Computed values

BaSrMn2O6 in P4/mmm (on the lattice of BaSrTa2O6) was studied in GGA-PBEsol, where its electronic DOS g(EF) equals 0.720 states/eV per atom and its maximum local spin moment equals 2.928 μ_B.
Within PW91, In2GaAlAs4 in P-42m (remark: doubtful: the gap is so narrow that the bands may be crossed or inverted) is found to have a theoretical minimum direct energy gap of 0.027 eV.
Within MACE-MPA-0 (machine-learned potential), HfZr4N5 in I4/m is found to have a bulk modulus B of 256 GPa.
magnesium metagermanate (MgGeO3) in P4mm (at 0.5 GPa) was studied in PBE+D3(BJ), where its ΔV/V equals -0.473 %.
Within mBJ, Pb2SnTiO6 in P4/mmm (remark: doubtful) is found to have a conduction-band effective mass of 0.95 m_0.
Within MACE-MPA-0 (machine-learned potential), NbTaAl6 in Cmmm is found to have a modulus of rigidity (Hill average) of 117.2 GPa, an E_Hill of 282.9 GPa, a Poisson's ratio (Voigt–Reuss–Hill average) of 0.208, a polycrystalline P-wave velocity of 7.336 km/s, a polycrystalline shear wave velocity of 4.457 km/s and a Debye temperature from elastic constants of 590.1 K.
Within GGA-PBEsol, PbSi3CGe3 in Cm is found to have an E_f of 0.26 eV per atom.
GeSi2O6 in C2 (+1.5% shear strain between [100] and [010]) was studied in PET-MAD-S 1.6 (machine-learned potential), where its strain-induced change in total energy equals 0.298 meV per atom and its shearing stress (τ) equals 0.461 GPa.